HISS run on O vacancy with added H near the amorphous Al2O3/amorphous InGaZnO4 interface, 1.6 Å into the a-InGaZnO4 from interface 2 (remark: one site in one model; includes a wider rearrangement of the stack; a lower structure may be missing; the passivant doesn't stay bonded at the defect; an unsure charge correction; its depth differs with its charge; not checked against measurements) finished: passivation reaction energy (negative if exothermic) exchanging atoms with H2 molecules (Fermi level at mid-gap of amorphous InGaZnO4) = -1.77 eV
DFT-r2SCAN run on •Si≡C3 center with H added close to the interface of SiO2 with (11-20)-oriented 4H-SiC, depth 0.8 Å in 4H-SiC, interface 2 (remark: one site in one model; a lower structure may be missing; the same calculation in HSE06 missed its lab check) finished: passivation reaction energy (negative if exothermic) exchanging atoms with H2 molecules (Fermi level at mid-gap of 4H-SiC) = -1.36 eV
DFT-HSE06 run on Si dangling bond (backed by two O and one Si) with added H near the interface of SiO2 on Si(001) (model 2), 0.9 Å into the a-SiO2 from interface 1 (remark: one site in one model; the defect moves or rebonds away from this site; a lower structure may be missing; this method missed its lab check) finished: passivation reaction energy (negative if exothermic) exchanging atoms with H2 molecules (Fermi level at mid-gap of Si) = -0.28 eV
DFT-r2SCAN run on V_In–H complex near the a-Al2O3/bixbyite In2O3(001) interface, distance to interface 1: 3.7 Å, bixbyite In2O3 side (remark: one site in one model; not checked against measurements) finished: passivation reaction energy (negative if exothermic) exchanging atoms with H2 molecules (Fermi level at mid-gap of bixbyite In2O3) = -2.93 eV